reaction cyclo[C(CH(CH)(CH2))CCHC(CH3)(O)CCH]* → CH3C(O)CCHC(CCH)CH(CH)CH2* on Ru(10-15) by optB88-vdW//rev-vdW-DF2 (remark: the same calculation in rev-vdW-DF2 missed its lab check) => activation barrier relative to the adsorbed reactant 1.03 eV
splitting of chemisorbed Mo(OH) into a molybdenum adatom and adsorbed OH on Mo(110) by RPBE//rev-vdW-DF2 => activation barrier relative to the adsorbed reactant 0.31 eV
CH3C(CH)(CH3)NH2(ads) → CH3C(C)(CH3)NH2(ads) + H(ads) on the Ni(111) surface by RPBE//rev-vdW-DF2 => activation barrier relative to the adsorbed reactant 0.43 eV
splitting of surface-bound AlH(N(CH3)2) into surface-bound AlH and N(CH3)2 fragments on the Al-terminated (110) face of Al3Ta by RPBE//rev-vdW-DF2 => activation barrier relative to the adsorbed reactant 0.98 eV
reaction W((CH3)3CN)2(N(CH3)2)2* → W((CH3)3CN)2(CH3NCH2)(N(CH3)2)* + H* on Si-terminated tetragonal WSi2(112) by r2SCAN+rVV10//rev-vdW-DF2 (remark: the same calculation in rev-vdW-DF2 missed its lab check) => activation barrier relative to the adsorbed reactant 1.96 eV, transition-state energy relative to the gas-phase reactant -1.26 eV
reaction SiClI3* → SiClI2* + I* on Si-terminated ZrSi2(021) (axes c < a < b) by RPBE//rev-vdW-DF2 (remark: the path may rise further; only an estimate, as no saddle converged; the reactant is unbound in this method, so this means little; the top lies below the separated reactants or products) => activation barrier relative to the adsorbed reactant -0.38 eV
CH2CHCCH2(ads) → CH2CCHCH(ads) + H(ads) on the Rh(111) surface by rev-vdW-DF2 (remark: this method missed its lab check) => activation barrier relative to the adsorbed reactant 0.46 eV
the reaction Ta(CH3)* → Ta(CH2)* + H* on Si-terminated TaSi2(10-12) by RPBE//rev-vdW-DF2 (remark: the barrier may be too low, as DFT didn't follow the whole path) => activation barrier relative to the adsorbed reactant 1.21 eV